Computed values

HfO2 on GaAs(110), O atom (bonded to 3 Hf at 1.99 to 2.14 Å; 2.0 Å into the amorphous HfO2 from the interface) in a stack | r²SCAN ΔSCF on HSE06 geometries (remark: atoms' shifts narrowly missed their lab check; one small model of the interface) | ΔBE(O 1s) vs. the amorphous HfO₂ interior mean: -0.36 eV
Si dangling bond (backed by three N) near the interface of SiO2 on Si3N4, 6.8 Å into the amorphous Si3N4 from interface 1, Fermi level at the VBM of amorphous Si3N4, against H2 molecules | hybrid DFT (HSE06) (remark: one site in one model; a lower state of another sort isn't counted; not checked against measurements) | formation energy starting from the H-saturated site, charge state q = -1: 4.78 eV
interstitial H near the interface in model 2 of a-SiO₂ on a-InGaZnO₄, 5.0 Å into the amorphous InGaZnO4 from interface 1, bonded to 1 O at charge +1, bonded to 2 In at charge -1 | hybrid DFT (HSE06) (remark: one site in one model) | net spin magnetic moment in charge state +1: 0.00 Bohr magnetons | minimum bond length at the H atom (H–O bond), charge state +1: 0.972 Å | IAO atomic charge of H for the defect in charge state +1: 0.38 e
CH₃C(O)OOH + SiF(OH)₂(SiH₃) reaction yielding CH₃COOH + SiF(OH)₂(OSiH₃) in water, undissociated molecules at 1 mol/L in pure water, no explicit solvent | r²SCAN-D4/SMD//B3LYP-D4 (remark: checked against only a few measurements) | free-energy change ΔG from reactants to products at 25 °C: -528.7 kJ mol⁻¹
gaseous hafnium tetrabromide (HfBr4), Hf atom (bonded to 4 Br), isolated molecule | r²SCAN ΔSCF on r²SCAN+rVV10 geometries (remark: its lab check passed, but lacked some of these elements; less sure for a transition metal in a compound) | Hf 4f7/2 binding energy shift relative to Hf bonded to 4 Cl in gas-phase HfCl₄: -0.39 eV | ΔBE_initial(Hf 4f7/2) vs. Hf bonded to 4 Cl in HfCl₄(g): 0.02 eV | final-state contribution to the Hf 4f7/2 core-level shift relative to Hf bonded to 4 Cl in gas-phase HfCl₄: -0.41 eV
initially bare Ru(0001), after adsorbing 11.9 Br per nm², reaction Br(g) → Br(surface), 0.76 nm² cell | r²SCAN+rVV10 (remark: this method missed its lab check; a rebuilt layer, which a real surface needn't reach) | mean energy of reaction for building up this coverage from zero: -2.78 eV
clean W(110), reaction HfCl4 → HfCl4* (between the inhibitors) at a full inhibitor layer of (dimethylamino)trimethylsilane (bound by SiMe3(NMe2) → SiC5H14N* + ½ H2; 2.0 per nm²), 1.48 nm² cell, gas at 10 Pa | transition-state theory on rev-vdW-DF2//r²SCAN+rVV10 (remark: not checked against measurements; from a constrained structure, not a true saddle; the inhibitors move aside, over an unknown barrier; the top may be a constrained point on the way into the layer; with estimated vibrations) | Arrhenius activation energy at 250 °C, relative to the adsorbed state: 0.50 eV | log10 of the rate constant from the adsorbed state in s⁻¹ at 250 °C: 7.4 | log10(k_rev/s⁻¹) at 250 °C: -1.9 | log10 of the probability of reaction per gas-surface collision at 250 °C: -7.0
a-InGaZnO₄ at a low density of 4.75 g/cm³, O atom (bonded to 1 In and 2 Zn at 1.92 to 2.05 Å), defect-free, quenched sample 6 | HSE06 on r²SCAN geometries (remark: such values missed their lab check; a learned potential made the glass) | ¹⁷O C_Q: 5.66 MHz
additional Na atom in BPSG containing three B and two P atoms for every 14 Si atoms, Fermi level at mid-gap | PBEsol on r²SCAN geometries (remark: not checked against measurements; the glass is a bond-switching model) | most stable charge state: 1 e
bare monoclinic ZrO2(-111), ordered monolayer of the alcohol C18H38O (R-OH → RO* + H*, R = octadecyl, H* on a surface anion), 2.25 molecules per nm², 1 per cell | BEEF-vdW on rev-vdW-DF2 geometries (remark: this kind of calculation missed its lab check; such changes were mostly too negative) | coating-induced vacuum level shift without band bending: -0.47 eV
gas-phase formation of Mo(CH₃)F₅ and Al(CH₃)₂F from MoF₆ and Al(CH₃)₃ via ligand exchange | PBE0-D3(BJ)//ωB97X-D3(BJ) (remark: not checked against measurements) | heat of reaction ΔH at 298 K: -72.8 kJ mol⁻¹
loss of I⁺ from gas-phase SiH₂BrI⁺ leaving neutral SiH₂Br | ωB97M-V//ωB97X-D3(BJ) (remark: not checked against measurements) | 0 K dissociation energy: 3.77 eV